{"formula": "IrV2O7", "sg": "C2/c", "xc": "r2SCAN+rVV10", "enthalpy of formation [eV per atom]": -2.03}
{"formula": "Cs4ScMg3Mn4Bi8", "sg": "P42/mmc", "xc": "DFT (r2SCAN)", "D_calc [g/cc]": 5.95, "formation energy with respect to competing phases [meV per atom]": 20, "crystal binding energy relative to isolated atoms [eV per atom]": 2.57, "electronic DOS g(E_F) [per eV per atom]": 0.27}
{"formula": "CaGa2WTe6", "sg": "P1", "xc": "DFT (r2SCAN)", "D_calc [g/cc]": 5.84, "formation energy with respect to competing phases [meV per atom]": 77, "crystal binding energy relative to isolated atoms [eV per atom]": 3.48, "electronic DOS g(E_F) [per eV per atom]": 0.15}
{"formula": "Mn3Cu2", "sg": "I4/mmm", "case": "(100) slab", "xc": "DFT (r2SCAN)", "work function φ [eV]": 3.93}
{"formula": "ZnFeAuSe3", "sg": "P21212", "xc": "r2SCAN+rVV10", "cell volume per atom [Å^3/atom]": 22.7}
{"formula": "Nb3MoO8", "sg": "Cm", "xc": "r2SCAN+U", "modulus of elasticity in shear [GPa]": 47, "E [GPa]": 130}
{"formula": "K3AlTa4Si2O17", "sg": "C2/m", "case": "compare: mixture", "xc": "BEEF-vdW against the same mixture relaxed again", "formation energy from competing phases (BEEF-vdW) [meV per atom]": 110}
{"formula": "Al2TiO5", "sg": "C2/c", "measured": "Al2TiO5 (Cmcm): formation enthalpy -2625.5 kJ/mol (298 K)", "xc": "DFT (r2SCAN)", "enthalpy of formation [eV per atom]": -3.29}
{"formula": "VNi9In2", "sg": "P4/mmm", "case": "(113) slab", "xc": "DFT (r2SCAN)", "work function φ [eV]": 4.75}
{"formula": "Gd2HfO5", "sg": "Cmcm", "xc": "hybrid DFT (HSE06)", "calculated minimum vertical gap between the valence and conduction bands [eV]": 5.59}
{"formula": "HfNb2Fe6Sn3", "sg": "Immm", "case": "double counting: fixed, bands: pbesol, kelvin: 600", "xc": "PBEsol+DMFT at 600 K with a fixed double counting", "share of the density of states projected onto magnetic ions at the poorer gap edge in dynamical mean-field theory (0 if there is no gap or a wide band sets it) [%]": 0.00}
{"formula": "BeWO4", "sg": "I41/amd", "xc": "DFT (r2SCAN)", "enthalpy of formation [eV per atom]": -2.44}
{"formula": "Sc3ZrN4", "sg": "P63/mmc", "xc": "DFT (r2SCAN)", "largest atomic magnetic moment [Bohr magnetons]": 0.21, "μ_0M [T]": 0.00, "magnitude of the spin polarisation of the Fermi-level density of states [%]": 0.00, "energy advantage of parallel spin alignment over the best alternative arrangement [meV per magnetic atom]": -7}
{"formula": "Be3B6C2", "sg": "R-3c", "case": "(01-18) surface", "xc": "DFT (r2SCAN)", "remark": "perhaps lowered by a distortion", "surface energy γ [J/m²]": 0.23}
{"formula": "Bi2PoTeSe", "sg": "P2/m", "xc": "r2SCAN+D4", "total magnetic moment per atom [μB per atom]": 0.00}
{"formula": "NiMo2O6", "sg": "P42/mnm", "xc": "r2SCAN+U", "incompressibility [GPa]": 202}
{"formula": "MoAl2", "sg": "P6222", "case": "no spin", "xc": "DFT (r2SCAN)", "enthalpy of formation [eV per atom]": -0.17}
{"formula": "Zn3Fe2SiS8", "sg": "P-4", "case": "(001) surface", "xc": "DFT (r2SCAN)", "surface energy γ [J/m²]": 0.58}
{"formula": "La2Ru3Ge", "sg": "R-3m", "case": "(11-23) slab", "xc": "DFT-PBEsol", "surface energy γ [J/m²]": 1.43}
{"formula": "Cr2SnTe5", "sg": "P21/m", "xc": "HSE06+D3", "calculated band gap [eV]": 0.00}
{"formula": "Mn2TiTe4", "sg": "Cmmm", "case": "double counting: fixed, bands: pbesol, kelvin: 600", "xc": "PBEsol+DMFT at 600 K with a fixed double counting, paramagnetic", "DMFT spectral gap in the paramagnetic state [eV]": 0.0, "max. long-lived local moment m_z (DMFT, PM phase) [Bohr magnetons]": 4.16, "largest DMFT instantaneous on-site magnetic moment (z component) [Bohr magnetons]": 4.23}
{"formula": "ZrSnGe", "sg": "P-1", "xc": "DFT (r2SCAN)", "total magnetic moment per atom [μB per atom]": 0.00}
{"formula": "FeGeO3(OH)", "sg": "Cc", "xc": "DFT (r2SCAN)", "E(lowest non-altermagnetic order) − E(lowest altermagnetic order) [meV per magnetic atom]": -2.1}
{"formula": "AgAu(OH)2", "sg": "C2", "xc": "r2SCAN+rVV10", "cell volume per atom [Å^3/atom]": 11.8}
{"formula": "Ba2BiNbO6", "sg": "Fm-3m", "xc": "DFT (r2SCAN)", "total magnetic moment per atom [μB per atom]": 0.00}
{"formula": "ZnBe2S3", "sg": "C2", "xc": "r2SCAN+rVV10", "D_calc [g/cc]": 3.13, "formation energy with respect to competing phases [meV per atom]": 16, "crystal binding energy relative to isolated atoms [eV per atom]": 4.25}
{"formula": "LiMnNi4Ga2", "sg": "Pmmm", "xc": "DFT (r2SCAN)", "cell volume per atom [Å^3/atom]": 11.8}
{"formula": "chalcopyrite BeSiN2", "xc": "derived from VASP (r2SCAN) and from the RPA on formation and cohesion (on r2SCAN's orbitals)", "absolute difference between the RPA and DFT formation energies [eV per atom]": 0.03}
{"formula": "SbAsSe4", "sg": "C2/m", "xc": "r2SCAN+rVV10", "D_calc [g/cc]": 5.05, "formation energy with respect to competing phases [meV per atom]": 134, "crystal binding energy relative to isolated atoms [eV per atom]": 2.82}
{"formula": "Fe2CuGe", "sg": "I4/mmm", "xc": "DFT (r2SCAN)", "total magnetic moment per atom [μB per atom]": 0.00}
{"formula": "FeCoSi", "sg": "P-62m", "xc": "DFT (r2SCAN)", "magnetocrystalline anisotropy field from self-consistent r2SCAN calculations [T]": 2.6, "magnetic hardness parameter κ (self-consistent r2SCAN)": 1.12, "theoretical limit of the maximum energy product (self-consistent r2SCAN) [kJ/m³]": 221, "magnetic polarization (J = μ_0M) from r2SCAN [T]": 1.05}
{"formula": "VMoO3", "sg": "R3c", "xc": "r2SCAN+U", "largest atomic magnetic moment [Bohr magnetons]": 1.63, "μ_0M [T]": 0.00, "energy advantage of parallel spin alignment over the best alternative arrangement [meV per magnetic atom]": -93}